Relaxed structures from a DFT study of SiCl4 adsorbed on Si-terminated C54-TiSi2(111) precovered with 3.7 CH3CH(CH3)O per nm²

They can include metastable forms and reference structures, such as a clean host or a free molecule. Learned potentials proposed many of the starting structures, and made any amorphous part.

A slab (C15H35O5Si48Ti24), relaxed in rev-vdW-DF2 with the first 30 atoms held:
127
Lattice="11.8869 0 0 -3.2621 11.4608 0 0 0 25" pbc="T T F"
Si 0.07 2.651 6
Si 6.014 2.651 6
Si 2.945 6.471 6
Si 8.889 6.471 6
Si -0.123 10.292 6
Si 5.82 10.292 6
Si 3.042 1.896 6.934
Si 8.986 1.896 6.934
Si -0.026 5.716 6.934
Si 5.917 5.716 6.934
Si 2.849 9.536 6.934
Si 8.792 9.536 6.934
Ti 5.072 0.384 7.256
Ti 11.016 0.384 7.256
Ti 2.004 4.204 7.256
Ti 7.947 4.204 7.256
Ti -1.065 8.024 7.256
Ti 4.879 8.024 7.256
Ti -0.968 3.448 8.19
Ti 4.975 3.448 8.19
Ti 1.907 7.269 8.19
Ti 7.85 7.269 8.19
Ti -1.162 11.089 8.19
Ti 4.782 11.089 8.19
Si 1.062 1.936 8.512
Si 7.005 1.936 8.512
Si 3.937 5.757 8.512
Si 9.88 5.757 8.512
Si 0.868 9.577 8.512
Si 6.812 9.577 8.512
Si 3.974 1.188 9.433
Si 6.859 5.027 9.45
Si -2.115 8.849 9.446
Si 3.822 8.866 9.438
Si 9.935 1.196 9.46
Si 0.919 5.014 9.454
Si 8.857 3.447 9.723
Si 2.924 3.451 9.709
Si -0.144 7.273 9.696
Si 5.788 7.28 9.699
Si 2.708 11.092 9.724
Si 8.675 11.08 9.746
Si -0.06 2.692 10.527
Si 5.872 2.723 10.55
Si 2.82 6.507 10.531
Si 8.765 6.471 10.532
Si 5.749 10.346 10.712
Si -0.211 10.355 10.688
Ti 1.97 1.199 11.065
Ti 7.882 1.195 11.066
Ti -1.092 4.975 11.119
Ti 4.846 5.01 11.083
Ti 1.81 8.795 11.068
Ti 7.777 8.777 11.064
Ti 1.912 4.234 11.892
Ti 7.838 4.234 11.938
Ti -1.147 8.067 11.873
Ti 4.788 8.074 11.885
Ti 4.917 0.344 11.985
Ti 10.901 0.339 11.983
Si 9.814 2.671 12.172
Si 3.931 2.755 12.201
Si 0.798 6.509 12.158
Si 6.734 6.542 12.194
Si -2.151 10.36 12.202
Si 3.732 10.355 12.164
Si 6.284 2.332 12.879
Si 0.269 2.568 12.867
Si 3.141 6.417 12.884
Si 9.065 6.478 12.887
Si 0.287 9.408 13.472
Si 5.684 9.552 13.697
O 6.804 10.864 13.793
O 0.788 11.038 13.771
O 7.103 3.46 13.904
H 11.293 0.787 14.626
H 6.362 5.25 14.595
H -0.161 6.895 14.643
H 4.038 1.403 14.659
H 1.778 0.417 14.88
H 8.974 1.593 14.873
C 10.529 0.096 15.027
C 3.929 0.366 15.014
C 6.692 4.293 15.037
O 0.594 8.803 15.008
H 4.646 3.571 15.171
H 5.058 6.737 15.218
H 8.764 4.871 15.287
O 5.385 9.428 15.323
H 6.041 0.152 15.433
H 8.683 9.982 15.427
C 0.106 7.538 15.506
H 3.481 8.616 15.483
C 2.556 0.212 15.631
C 9.416 0.931 15.633
H 2.091 6.692 15.651
H -1.943 8.21 15.716
C 5.546 3.656 15.799
C 5.073 0.011 15.943
C 7.921 4.516 15.899
C 4.432 8.63 16.049
C 7.966 10.605 15.981
H -0.853 10.666 16.044
H 8.63 0.299 16.066
H 5.837 2.659 16.16
C 4.962 7.214 16.202
C 1.214 6.861 16.292
C -1.149 7.77 16.335
H 1.726 10.427 16.264
H 2.447 0.945 16.446
H 9.841 1.563 16.429
H 8.219 3.581 16.398
H 7.261 9.957 16.511
H 5.296 4.278 16.671
H 7.707 5.273 16.669
H 0.87 5.884 16.664
H -1.521 6.814 16.734
H 5.952 7.235 16.687
H 8.531 11.199 16.717
H 5.046 0.66 16.832
H 4.28 6.609 16.819
H 1.513 7.48 17.154
H -0.937 8.442 17.183
H 3.908 10.34 17.292
C 4.226 9.296 17.404
H 3.457 8.76 17.979
H 5.164 9.278 17.981

A slab (C15H35O5Si48Ti24), relaxed in rev-vdW-DF2 with the first 30 atoms held:
127
Lattice="11.8869 0 0 -3.2621 11.4608 0 0 0 25" pbc="T T F"
Si 0.07 2.651 6
Si 6.014 2.651 6
Si 2.945 6.471 6
Si 8.889 6.471 6
Si -0.123 10.292 6
Si 5.82 10.292 6
Si 3.042 1.896 6.934
Si 8.986 1.896 6.934
Si -0.026 5.716 6.934
Si 5.917 5.716 6.934
Si 2.849 9.536 6.934
Si 8.792 9.536 6.934
Ti 5.072 0.384 7.256
Ti 11.016 0.384 7.256
Ti 2.004 4.204 7.256
Ti 7.947 4.204 7.256
Ti -1.065 8.024 7.256
Ti 4.879 8.024 7.256
Ti -0.968 3.448 8.19
Ti 4.975 3.448 8.19
Ti 1.907 7.269 8.19
Ti 7.85 7.269 8.19
Ti -1.162 11.089 8.19
Ti 4.782 11.089 8.19
Si 1.062 1.936 8.512
Si 7.005 1.936 8.512
Si 3.937 5.757 8.512
Si 9.88 5.757 8.512
Si 0.868 9.577 8.512
Si 6.812 9.577 8.512
Si 9.928 1.195 9.445
Si 0.916 5.022 9.448
Si 3.987 1.198 9.455
Si 6.873 5.019 9.454
Si -2.114 8.858 9.454
Si 3.828 8.854 9.456
Si 2.921 3.448 9.704
Si 8.872 3.453 9.711
Si -0.145 7.274 9.717
Si 5.798 7.268 9.714
Si 2.729 11.081 9.742
Si 8.667 11.084 9.744
Si -0.083 2.696 10.543
Si 5.88 2.688 10.521
Si 2.823 6.497 10.536
Si 8.783 6.498 10.538
Si -0.211 10.367 10.671
Si 5.746 10.36 10.682
Ti 1.937 1.213 11.093
Ti 7.904 1.2 11.066
Ti -1.073 4.985 11.112
Ti 4.868 4.983 11.107
Ti 1.82 8.808 11.099
Ti 7.768 8.791 11.094
Ti 1.866 4.233 11.861
Ti 7.849 4.223 11.893
Ti -1.151 8.078 11.901
Ti 4.789 8.068 11.899
Ti 4.931 0.357 11.991
Ti 10.883 0.365 11.998
Si 3.838 2.726 12.188
Si 9.877 2.724 12.208
Si 0.782 6.515 12.201
Si 6.739 6.506 12.175
Si -2.165 10.356 12.195
Si 3.781 10.357 12.194
Si 6.174 2.584 12.864
Si 3.128 6.391 12.894
Si 9.083 6.401 12.895
Si 0.304 2.483 13.039
Si 0.371 9.49 13.435
Si 6.31 9.461 13.447
O 0.729 11.164 13.738
O 6.728 11.113 13.778
H 3.296 1.487 14.46
H 7.534 0.39 14.577
H 9.772 1.473 14.675
O 0.48 2.499 14.715
H 5.964 6.924 14.708
H 0.179 6.971 14.799
C 3.579 0.518 14.911
H 0.914 4.532 14.868
O 6.72 8.852 14.947
H -1.661 11.089 14.904
C 9.654 0.428 15.007
O 0.8 8.952 14.958
H 5.593 1.205 15.315
H 10.384 4.224 15.309
C 8.217 0.194 15.415
C 0.592 3.692 15.519
C 6.268 7.611 15.524
H 8.271 6.795 15.622
C 0.361 7.732 15.586
C -0.883 11.395 15.62
H -1.71 8.39 15.673
H 11.667 0.352 15.773
C 4.77 0.691 15.829
H 4.244 8.333 15.811
H 4.791 10.63 15.779
H 2.356 6.951 15.912
C 10.65 0.134 16.111
H 2.623 3.217 16.108
C -0.774 4.015 16.108
H 7.967 0.891 16.231
H -0.605 10.539 16.241
H 1.859 11.171 16.184
H 1.946 0.714 16.258
C 7.421 6.989 16.292
C -0.944 7.964 16.337
C 5.058 7.888 16.402
H 7.317 10.551 16.439
C 1.48 7.262 16.497
C 1.657 3.454 16.579
H 4.476 1.3 16.698
H 10.747 3.163 16.702
H 7.108 6.032 16.736
H -1.327 7.011 16.728
H -0.719 4.894 16.767
H 4.686 6.951 16.845
H 10.431 0.796 16.964
H 1.147 6.413 17.109
H 7.756 7.661 17.098
H 1.365 2.62 17.236
H 1.793 4.348 17.204
H 1.78 8.078 17.173
H -0.791 8.644 17.19
H 5.324 8.578 17.22

A slab (C15H35O5Si48Ti24), relaxed in rev-vdW-DF2 with the first 30 atoms held:
127
Lattice="11.8869 0 0 -3.2621 11.4608 0 0 0 25" pbc="T T F"
Si 0.07 2.651 6
Si 6.014 2.651 6
Si 2.945 6.471 6
Si 8.889 6.471 6
Si -0.123 10.292 6
Si 5.82 10.292 6
Si 3.042 1.896 6.934
Si 8.986 1.896 6.934
Si -0.026 5.716 6.934
Si 5.917 5.716 6.934
Si 2.849 9.536 6.934
Si 8.792 9.536 6.934
Ti 5.072 0.384 7.256
Ti 11.016 0.384 7.256
Ti 2.004 4.204 7.256
Ti 7.947 4.204 7.256
Ti -1.065 8.024 7.256
Ti 4.879 8.024 7.256
Ti -0.968 3.448 8.19
Ti 4.975 3.448 8.19
Ti 1.907 7.269 8.19
Ti 7.85 7.269 8.19
Ti -1.162 11.089 8.19
Ti 4.782 11.089 8.19
Si 1.062 1.936 8.512
Si 7.005 1.936 8.512
Si 3.937 5.757 8.512
Si 9.88 5.757 8.512
Si 0.868 9.577 8.512
Si 6.812 9.577 8.512
Si 3.994 1.205 9.448
Si 9.924 1.183 9.437
Si 0.917 5.028 9.444
Si 6.87 5.015 9.453
Si 3.82 8.848 9.454
Si -2.121 8.856 9.45
Si 8.869 3.443 9.71
Si 2.91 3.453 9.71
Si -0.148 7.276 9.708
Si 5.798 7.268 9.705
Si 2.735 11.079 9.737
Si 8.657 11.086 9.736
Si 5.895 2.692 10.533
Si 2.816 6.478 10.544
Si 8.765 6.503 10.534
Si -0.064 2.722 10.562
Si 5.737 10.344 10.686
Si -0.199 10.357 10.662
Ti 1.945 1.194 11.044
Ti 7.918 1.191 11.058
Ti -1.103 5.003 11.071
Ti 4.856 4.98 11.106
Ti 1.814 8.8 11.106
Ti 7.761 8.792 11.092
Ti 1.891 4.222 11.936
Ti 7.857 4.225 11.893
Ti -1.155 8.064 11.893
Ti 4.787 8.061 11.886
Ti 10.87 0.322 12.011
Ti 4.949 0.357 11.975
Si 3.89 2.703 12.123
Si 9.877 2.74 12.2
Si 0.787 6.511 12.179
Si 6.739 6.503 12.166
Si -2.17 10.328 12.163
Si 3.773 10.35 12.188
Si 0.35 2.289 12.892
Si 6.224 2.552 12.88
Si 3.135 6.443 12.904
Si 9.087 6.4 12.893
Si 0.326 9.531 13.429
Si 6.256 9.419 13.464
O 0.703 11.202 13.724
O 6.672 11.072 13.784
O 1.183 3.443 13.867
H 3.357 1.561 14.414
H 9.628 1.439 14.632
H 7.465 0.198 14.654
H 5.877 6.907 14.693
H 0.911 5.242 14.795
H 0.059 7.067 14.833
H -1.712 11.258 14.813
C 3.57 0.58 14.877
C 9.592 0.396 14.993
O 6.638 8.826 14.983
O 0.671 9.041 14.994
H 10.683 3.969 15.074
C 0.955 4.187 15.107
H 5.598 1.177 15.333
H 3.093 4.224 15.436
C 8.189 0.096 15.475
C 6.178 7.572 15.529
C 2.317 0.069 15.554
H 8.171 6.738 15.621
C 0.208 7.834 15.62
H -1.878 8.454 15.61
H 11.638 0.453 15.68
C 4.741 0.704 15.83
C -0.358 3.797 15.758
H 4.154 8.292 15.814
H 4.846 10.549 15.902
C 2.175 3.965 15.985
C 10.647 0.179 16.06
H -0.351 2.741 16.064
H 2.203 7.105 16.051
H 1.908 0.87 16.187
H -0.739 10.663 16.188
H 1.775 11.172 16.2
H 7.924 0.826 16.256
H 2.237 2.914 16.301
C 7.319 6.925 16.29
C -1.13 8.058 16.312
C 4.959 7.828 16.402
H 7.407 10.588 16.375
C 1.288 7.386 16.589
H 4.453 1.334 16.686
H -0.515 4.411 16.659
H 6.994 5.96 16.711
H -1.507 7.1 16.703
H 4.58 6.878 16.812
H 10.419 0.811 16.933
H 2.119 4.592 16.886
H 7.654 7.575 17.114
H 0.944 6.527 17.184
H 5.216 8.491 17.243
H -1.027 8.754 17.16
H 1.53 8.208 17.281

A slab (C15H35O5Si48Ti24), relaxed in rev-vdW-DF2 with the first 30 atoms held:
127
Lattice="11.8869 0 0 -3.2621 11.4608 0 0 0 25" pbc="T T F"
Si 0.07 2.651 6
Si 6.014 2.651 6
Si 2.945 6.471 6
Si 8.889 6.471 6
Si -0.123 10.292 6
Si 5.82 10.292 6
Si 3.042 1.896 6.934
Si 8.986 1.896 6.934
Si -0.026 5.716 6.934
Si 5.917 5.716 6.934
Si 2.849 9.536 6.934
Si 8.792 9.536 6.934
Ti 5.072 0.384 7.256
Ti 11.016 0.384 7.256
Ti 2.004 4.204 7.256
Ti 7.947 4.204 7.256
Ti -1.065 8.024 7.256
Ti 4.879 8.024 7.256
Ti -0.968 3.448 8.19
Ti 4.975 3.448 8.19
Ti 1.907 7.269 8.19
Ti 7.85 7.269 8.19
Ti -1.162 11.089 8.19
Ti 4.782 11.089 8.19
Si 1.062 1.936 8.512
Si 7.005 1.936 8.512
Si 3.937 5.757 8.512
Si 9.88 5.757 8.512
Si 0.868 9.577 8.512
Si 6.812 9.577 8.512
Si 3.993 1.205 9.448
Si 9.924 1.182 9.437
Si 0.918 5.028 9.444
Si 6.87 5.015 9.453
Si 3.822 8.847 9.454
Si -2.12 8.856 9.451
Si 8.869 3.442 9.708
Si 2.911 3.453 9.712
Si -0.148 7.276 9.708
Si 5.798 7.268 9.707
Si 2.735 11.079 9.738
Si 8.658 11.085 9.736
Si 5.893 2.691 10.533
Si 2.818 6.479 10.546
Si 8.765 6.503 10.533
Si -0.062 2.723 10.562
Si 5.736 10.344 10.684
Si -0.199 10.356 10.663
Ti 1.946 1.194 11.046
Ti 7.917 1.191 11.057
Ti -1.103 5.003 11.068
Ti 4.857 4.979 11.106
Ti 1.815 8.801 11.102
Ti 7.762 8.793 11.092
Ti 1.892 4.222 11.937
Ti 7.858 4.225 11.892
Ti -1.15 8.065 11.897
Ti 4.791 8.062 11.891
Ti 10.87 0.323 12.008
Ti 4.948 0.356 11.978
Si 3.892 2.702 12.128
Si 9.878 2.741 12.195
Si 0.792 6.511 12.176
Si 6.741 6.503 12.168
Si -2.171 10.327 12.163
Si 3.772 10.349 12.187
Si 0.349 2.29 12.893
Si 6.227 2.551 12.879
Si 3.145 6.436 12.905
Si 9.091 6.398 12.889
Si 0.357 9.518 13.424
Si 6.283 9.426 13.455
O 0.698 11.199 13.721
O 6.648 11.093 13.767
O 1.175 3.45 13.867
H 3.292 1.535 14.417
H 9.51 1.453 14.592
H 7.435 0.061 14.718
H 6.043 6.899 14.707
H 1.033 5.251 14.806
H 0.154 7.056 14.838
H -1.708 11.165 14.85
C 3.548 0.563 14.877
H 10.674 4.192 14.95
C 9.556 0.416 14.971
O 6.723 8.852 14.966
O 0.761 9.032 14.976
C 0.952 4.196 15.107
H 5.567 1.218 15.305
C 8.194 0.034 15.512
C 6.323 7.587 15.531
C 2.328 0 15.574
H 11.616 0.633 15.573
H 3.062 4.023 15.553
H 8.352 6.84 15.611
C 0.348 7.818 15.62
C -0.428 3.94 15.679
H -1.734 8.431 15.743
C 4.726 0.73 15.816
H 4.283 8.242 15.835
H 2.362 7.073 15.923
C 10.665 0.286 15.996
H -0.545 2.889 15.982
C 2.093 3.849 16.048
H 4.939 10.498 15.97
H 1.902 0.777 16.224
H -0.679 10.598 16.195
H 1.789 11.21 16.194
H 7.907 0.768 16.281
C 7.5 6.999 16.287
H 7.516 10.7 16.309
H 2.035 2.796 16.354
C 5.105 7.8 16.415
C -0.945 8.03 16.395
C 1.488 7.369 16.518
H -0.573 4.568 16.572
H 4.429 1.363 16.667
H 7.221 6.027 16.724
H 4.758 6.838 16.824
H -1.297 7.068 16.799
H 10.428 0.902 16.877
H 2.047 4.472 16.952
H 1.179 6.519 17.144
H 7.816 7.674 17.098
H 1.782 8.196 17.183
H -0.792 8.718 17.241
H 5.348 8.467 17.257

A slab (C15Cl4H35O5Si49Ti24), relaxed in rev-vdW-DF2 with the first 30 atoms held:
132
Lattice="11.8869 0 0 -3.2621 11.4608 0 0 0 27.5" pbc="T T F"
Si 0.07 2.651 6
Si 6.014 2.651 6
Si 2.945 6.471 6
Si 8.889 6.471 6
Si -0.123 10.292 6
Si 5.82 10.292 6
Si 3.042 1.896 6.934
Si 8.986 1.896 6.934
Si -0.026 5.716 6.934
Si 5.917 5.716 6.934
Si 2.849 9.536 6.934
Si 8.792 9.536 6.934
Ti 5.072 0.384 7.256
Ti 11.016 0.384 7.256
Ti 2.004 4.204 7.256
Ti 7.947 4.204 7.256
Ti -1.065 8.024 7.256
Ti 4.879 8.024 7.256
Ti -0.968 3.448 8.19
Ti 4.975 3.448 8.19
Ti 1.907 7.269 8.19
Ti 7.85 7.269 8.19
Ti -1.162 11.089 8.19
Ti 4.782 11.089 8.19
Si 1.062 1.936 8.512
Si 7.005 1.936 8.512
Si 3.937 5.757 8.512
Si 9.88 5.757 8.512
Si 0.868 9.577 8.512
Si 6.812 9.577 8.512
Si 3.979 1.182 9.436
Si 9.931 1.204 9.447
Si 6.863 5.027 9.444
Si 0.93 5.015 9.453
Si -2.119 8.848 9.453
Si 3.828 8.855 9.458
Si 2.925 3.442 9.706
Si 8.857 3.454 9.715
Si -0.146 7.264 9.707
Si 5.796 7.275 9.72
Si 2.713 11.085 9.737
Si 8.673 11.079 9.734
Si -0.056 2.688 10.526
Si 2.825 6.506 10.533
Si 8.762 6.479 10.542
Si 5.88 2.721 10.556
Si -0.212 10.343 10.673
Si 5.739 10.354 10.663
Ti 1.971 1.19 11.051
Ti 7.887 1.198 11.052
Ti -1.083 4.977 11.103
Ti 4.847 5.002 11.068
Ti 1.812 8.794 11.089
Ti 7.761 8.803 11.092
Ti 1.913 4.224 11.889
Ti 7.835 4.223 11.939
Ti -1.149 8.059 11.892
Ti 4.813 8.073 11.927
Ti 4.912 0.328 12.01
Ti 10.876 0.353 11.983
Si 9.832 2.71 12.139
Si 3.927 2.746 12.193
Si 0.801 6.502 12.173
Si 6.744 6.514 12.193
Si -2.182 10.344 12.171
Si 3.753 10.331 12.153
Si 6.273 2.306 12.89
Si 0.28 2.545 12.866
Si 3.169 6.373 12.883
Si 9.108 6.416 12.894
Si 0.362 9.439 13.417
Si 6.395 9.512 13.427
O 0.618 11.129 13.728
O 6.567 11.236 13.688
O 7.079 3.459 13.89
H 9.073 1.528 14.409
H 3.329 1.438 14.581
H 6.528 5.283 14.653
H 1.065 6.891 14.711
H -1.903 11.365 14.707
H 4.139 11.142 14.849
C 3.463 0.401 14.942
C 9.389 0.566 14.856
O 0.876 8.95 14.924
O 7.027 9.158 14.931
H 4.631 3.713 15.062
C 6.728 4.275 15.056
H 7.666 7.196 15.071
H 11.382 1.309 15.265
H 8.841 4.639 15.39
H 5.197 7.183 15.397
H 5.516 0.698 15.537
C 0.975 7.648 15.515
C -1.12 11.346 15.479
C 4.942 11.392 15.559
H -1.162 7.356 15.65
H 3.091 7.963 15.729
C 7.198 7.973 15.709
C 10.561 0.799 15.79
C 5.486 3.76 15.754
C 7.957 4.295 15.949
H -1.022 10.322 15.867
C 4.573 0.346 15.974
H 5.233 10.482 16.1
H 5.66 2.765 16.183
Cl 1.505 3.681 16.182
C 5.856 7.478 16.227
H 7.667 11.306 16.192
H 1.821 0.538 16.303
H 7.804 0.654 16.287
H 8.161 3.284 16.336
C -0.283 7.348 16.312
C 2.245 7.638 16.349
H 1.452 10.779 16.333
H 9.067 8.781 16.438
H 10.238 1.442 16.624
H 5.217 4.444 16.574
H 2.459 6.629 16.732
H 4.313 0.995 16.825
H 7.8 4.968 16.806
H -0.215 6.353 16.777
H 5.358 8.273 16.804
C 8.153 8.327 16.841
H 5.992 6.613 16.895
H -0.426 8.095 17.11
H 2.151 8.325 17.206
H 8.431 7.43 17.416
H 7.678 9.047 17.527
Si 1.013 3.564 18.156
Cl -0.98 3.937 18.385
Cl 1.422 1.698 18.873
Cl 2.081 4.933 19.226

A slab (C15Cl4H35O5Si49Ti24), relaxed in rev-vdW-DF2 with the first 30 atoms held:
132
Lattice="11.8869 0 0 -3.2621 11.4608 0 0 0 27.5" pbc="T T F"
Si 0.07 2.651 6
Si 6.014 2.651 6
Si 2.945 6.471 6
Si 8.889 6.471 6
Si -0.123 10.292 6
Si 5.82 10.292 6
Si 3.042 1.896 6.934
Si 8.986 1.896 6.934
Si -0.026 5.716 6.934
Si 5.917 5.716 6.934
Si 2.849 9.536 6.934
Si 8.792 9.536 6.934
Ti 5.072 0.384 7.256
Ti 11.016 0.384 7.256
Ti 2.004 4.204 7.256
Ti 7.947 4.204 7.256
Ti -1.065 8.024 7.256
Ti 4.879 8.024 7.256
Ti -0.968 3.448 8.19
Ti 4.975 3.448 8.19
Ti 1.907 7.269 8.19
Ti 7.85 7.269 8.19
Ti -1.162 11.089 8.19
Ti 4.782 11.089 8.19
Si 1.062 1.936 8.512
Si 7.005 1.936 8.512
Si 3.937 5.757 8.512
Si 9.88 5.757 8.512
Si 0.868 9.577 8.512
Si 6.812 9.577 8.512
Si 3.992 1.205 9.448
Si 9.924 1.182 9.437
Si 0.917 5.028 9.444
Si 6.871 5.014 9.454
Si 3.82 8.847 9.453
Si -2.12 8.855 9.452
Si 8.87 3.443 9.71
Si 2.91 3.454 9.711
Si -0.148 7.276 9.71
Si 5.798 7.266 9.705
Si 2.732 11.08 9.735
Si 8.658 11.085 9.735
Si 5.892 2.692 10.528
Si 2.817 6.478 10.546
Si 8.765 6.502 10.54
Si -0.065 2.721 10.563
Si 5.736 10.344 10.677
Si -0.2 10.355 10.664
Ti 1.944 1.194 11.047
Ti 7.917 1.19 11.055
Ti -1.101 5.003 11.071
Ti 4.857 4.979 11.107
Ti 1.814 8.8 11.104
Ti 7.76 8.793 11.09
Ti 1.892 4.222 11.937
Ti 7.855 4.226 11.892
Ti -1.152 8.064 11.899
Ti 4.785 8.057 11.883
Ti 10.87 0.328 12.006
Ti 4.946 0.353 11.979
Si 3.889 2.701 12.125
Si 9.875 2.746 12.204
Si 0.789 6.511 12.18
Si 6.738 6.504 12.174
Si -2.174 10.328 12.162
Si 3.773 10.345 12.177
Si 0.343 2.301 12.897
Si 6.224 2.545 12.871
Si 3.141 6.436 12.905
Si 9.087 6.4 12.902
Si 6.285 9.431 13.424
Si 0.345 9.52 13.433
O 6.642 11.098 13.749
O 0.696 11.199 13.726
O 1.19 3.447 13.872
H 3.305 1.546 14.41
H 7.394 0.039 14.648
H 9.449 1.439 14.592
H 6.155 6.87 14.741
H 1.027 5.252 14.805
H 0.136 7.053 14.848
H -1.731 11.216 14.823
C 3.542 0.572 14.876
O 6.709 8.869 14.94
C 9.507 0.397 14.956
H 10.708 4.139 15.023
O 0.739 9.032 14.987
C 0.987 4.197 15.114
H 5.563 1.203 15.324
H 3.115 4.079 15.49
C 6.315 7.623 15.541
C 4.88 11.429 15.451
C 2.303 0.03 15.558
H 11.554 0.614 15.604
C 0.308 7.822 15.629
H 4.223 8.183 15.626
C -0.367 3.904 15.729
H -1.777 8.433 15.689
C 4.711 0.728 15.829
H 4.893 10.404 15.84
H 8.33 6.894 15.853
C 10.591 0.277 16.009
H -0.449 2.85 16.03
C 2.168 3.89 16.02
H 2.313 7.082 15.998
Cl 7.752 3.515 16.107
H 1.887 0.814 16.207
H -0.729 10.62 16.178
H 1.758 11.207 16.217
H 7.834 0.638 16.263
H 2.146 2.841 16.347
C 5.007 7.801 16.296
H 7.432 10.696 16.341
C 7.444 7.166 16.442
C -1.006 8.038 16.366
H -0.504 4.526 16.628
C 1.42 7.379 16.563
H 4.413 1.37 16.674
H 4.673 6.832 16.699
H -1.367 7.078 16.768
H 10.333 0.907 16.875
H 2.138 4.528 16.915
H 7.125 6.292 17.023
H 7.719 7.968 17.147
H 5.131 8.501 17.139
H 1.091 6.53 17.181
H 1.693 8.207 17.236
H -0.878 8.733 17.211
Si 7.558 3.53 18.133
Cl 5.697 4.209 18.626
Cl 7.789 1.649 18.892
Cl 8.976 4.744 18.96

A slab (C15Cl4H35O5Si49Ti24), relaxed in rev-vdW-DF2 with the first 30 atoms held:
132
Lattice="11.8869 0 0 -3.2621 11.4608 0 0 0 27.5" pbc="T T F"
Si 0.07 2.651 6
Si 6.014 2.651 6
Si 2.945 6.471 6
Si 8.889 6.471 6
Si -0.123 10.292 6
Si 5.82 10.292 6
Si 3.042 1.896 6.934
Si 8.986 1.896 6.934
Si -0.026 5.716 6.934
Si 5.917 5.716 6.934
Si 2.849 9.536 6.934
Si 8.792 9.536 6.934
Ti 5.072 0.384 7.256
Ti 11.016 0.384 7.256
Ti 2.004 4.204 7.256
Ti 7.947 4.204 7.256
Ti -1.065 8.024 7.256
Ti 4.879 8.024 7.256
Ti -0.968 3.448 8.19
Ti 4.975 3.448 8.19
Ti 1.907 7.269 8.19
Ti 7.85 7.269 8.19
Ti -1.162 11.089 8.19
Ti 4.782 11.089 8.19
Si 1.062 1.936 8.512
Si 7.005 1.936 8.512
Si 3.937 5.757 8.512
Si 9.88 5.757 8.512
Si 0.868 9.577 8.512
Si 6.812 9.577 8.512
Si 3.991 1.204 9.448
Si 9.924 1.183 9.436
Si 0.919 5.028 9.444
Si 6.87 5.014 9.453
Si 3.823 8.846 9.454
Si -2.117 8.855 9.453
Si 8.869 3.442 9.707
Si 2.911 3.454 9.715
Si -0.147 7.275 9.712
Si 5.798 7.266 9.709
Si 2.732 11.079 9.736
Si 8.659 11.084 9.734
Si 5.889 2.689 10.528
Si 2.819 6.478 10.546
Si 8.764 6.501 10.534
Si -0.062 2.723 10.561
Si 5.735 10.343 10.677
Si -0.199 10.355 10.665
Ti 1.944 1.195 11.048
Ti 7.916 1.19 11.053
Ti -1.102 5.004 11.065
Ti 4.859 4.977 11.108
Ti 1.816 8.799 11.097
Ti 7.761 8.793 11.087
Ti 1.889 4.221 11.942
Ti 7.856 4.225 11.89
Ti -1.143 8.067 11.906
Ti 4.793 8.06 11.894
Ti 10.867 0.327 12.003
Ti 4.942 0.35 11.983
Si 3.888 2.701 12.136
Si 9.874 2.745 12.192
Si 0.794 6.51 12.185
Si 6.738 6.502 12.179
Si -2.179 10.327 12.156
Si 3.769 10.345 12.175
Si 0.341 2.296 12.894
Si 6.226 2.541 12.87
Si 3.152 6.427 12.903
Si 9.09 6.402 12.89
Si 6.318 9.434 13.424
Si 0.379 9.5 13.437
O 6.619 11.116 13.736
O 0.684 11.192 13.719
O 1.155 3.457 13.876
H 3.254 1.52 14.421
H 9.32 1.442 14.546
H 4.116 11.336 14.713
H -1.22 4.503 14.761
H 6.385 6.878 14.766
H -1.762 11.195 14.828
C 9.467 0.417 14.933
C 3.516 0.547 14.877
H 1.152 5.236 14.857
H 0.243 7.052 14.894
O 6.836 8.905 14.924
O 0.864 9.028 14.97
C 0.902 4.197 15.117
H 5.533 1.199 15.316
H 11.512 0.812 15.51
C -0.55 4.114 15.543
C 4.894 11.366 15.491
C 6.556 7.643 15.551
C -0.968 11.424 15.555
H 2.563 7.056 15.728
H 8.636 7.071 15.726
C 0.53 7.811 15.651
C 4.685 0.722 15.827
H -0.841 3.079 15.776
H 2.911 3.733 15.781
H 4.46 8.12 15.769
H 5.002 10.367 15.929
C 10.592 0.402 15.95
H -1.519 8.427 16.014
Cl 7.624 3.509 16.118
H -0.719 10.517 16.111
C 1.879 3.691 16.163
H 1.743 11.208 16.224
H 7.818 0.59 16.279
H 1.899 0.7 16.268
H 7.529 10.837 16.289
H 1.642 2.656 16.446
C 7.768 7.257 16.375
C 1.76 7.356 16.416
C 5.292 7.76 16.389
H -0.698 4.717 16.454
C -0.66 8.033 16.574
H 4.382 1.37 16.666
H 10.314 1.021 16.819
H 5.016 6.776 16.799
H 7.564 6.344 16.95
H -0.963 7.082 17.037
H 2.131 8.183 17.042
H 1.82 4.311 17.069
H 1.521 6.508 17.073
H 8.02 8.063 17.082
H 5.441 8.457 17.23
H -0.403 8.739 17.38
Si 7.447 3.515 18.146
Cl 5.679 4.394 18.665
Cl 7.47 1.609 18.876
Cl 8.998 4.552 18.978
